## CsTl3Cd6Te8 (P-3m1)
r²SCAN+rVV10 results
modulus of rigidity: 12 GPa
Young modulus: 32 GPa

## Nb4Mn3Ge (I4/mmm)
r2SCAN results
crystal density: 7.81 g/cm³
energy relative to competing phases: 113 meV atom⁻¹
cohesive energy (E_coh): 5.01 eV per atom
electronic DOS g(EF): 0.37 per eV per atom

## Be4Al4C5 (P-3m1)
r2SCAN results
modulus of rigidity: 143 GPa
Young modulus: 340 GPa

## Bi₃OsO₇ (P2₁)
HSE06 results
theoretical electronic band gap: 1.57 eV